DFT results

| formula | symmetry | theory | result |
|---|---|---|---|
| Cr3NiO24P6 | No. 1 | r2SCAN+U | O 2p orbital occupancy per atom 4.9; DOS-weighted average of E − EF over occupied O 2p states -3.28 eV |
| CaCdO4Si | No. 62 | r²SCAN | electron DOS mass mde 0.45 m_e; 300 K effective density of conduction-band states NC 7.5e+18 cm^-3; energy of the next conduction band above the lowest one 1.02 eV; hole effective mass 2.5 m_e; DOS effective mass m*_DOS (holes) 2.6 m_e; Nv at room temperature 1.1e+20 cm^-3 |
| KSrBiCl6 | P-31c | r2SCAN+rVV10 | minimum bismuth–chlorine bond distance d_min 2.72 Å; minimum strontium–chlorine bond distance d_min 2.89 Å; minimum potassium–chlorine bond distance d_min 3.11 Å |
| HN3Pa2 | No. 12 | r²SCAN | Bader volume averaged over Pa sites 16.4 Å3; Bader volume averaged over N sites 13.0 Å3; Bader volume averaged over H sites 7.4 Å3 |
| Ga6HfPt | No. 166 | r²SCAN | σ_abs/V for a small spherical nanoparticle in water at λ = 400–700 nm 9.6 μm²/μm³; σ_abs/V for a small spherical nanoparticle in water at λ = 700–1350 nm 5.1 μm²/μm³ |
| Cr2IrNi9 | No. 2 | r²SCAN | Bader volume averaged over Cr sites 9.8 Å3; Bader volume averaged over Ni sites 11.0 Å3; Bader volume averaged over Ir sites 16.4 Å3 |
| C2InNb4S | No. 187 | r²SCAN | Bader volume averaged over Nb sites 13.3 Å3; Bader volume averaged over In sites 23.9 Å3; Bader volume averaged over C sites 11.6 Å3; Bader volume averaged over S sites 18.2 Å3 |
| AgCuF3 | No. 139 | HSE | maximum magnitude of the atomic-sphere moment μ(Cu) 0.81 μ_B |